Simulation summary

harmonic transition-state theory on r2SCAN+rVV10//rev-vdW-DF2 run on reaction MoCp2Cl2* → MoCpCl2* + (Cp)* on Mo(110) precovered with 1.7 (Cp) per nm², slab cell with a surface area of 1.75 nm² (remark: the same calculation in rev-vdW-DF2 missed its lab check on clean surfaces' barriers; the path may rise further; any barrier to entering the layer is left out; only an estimate, as no saddle converged; may be too fast, as any rise to the separated fragments isn't counted) finished: common logarithm of the reaction probability per surface collision from the gas phase at 300 °C, layer blocking not included = 0.0